Computed values

- potassium barium oxide (KBa3O2) (Pmmn), (101)-oriented surface: DFT-r2SCAN work function φ 2.21 eV